First-principles data

According to hybrid DFT (HSE06), the (001) orthorhombic LaYGe3 surface [Cmcm] (6.0 Å thick) (remark: doubtful: it includes the strain energy of another functional's geometry) has a surface energy of 0.96 J/m².